Computed values

Mg₄Pt₁₅Sn [No. 123] by r2SCAN => states at the Fermi level per eV per atom of its element (Pt 5d) 0.86, states at the Fermi level per eV per atom of its element (Sn 5s) 0.081, states at the Fermi level per eV per atom of its element (Sn 5p) 0.16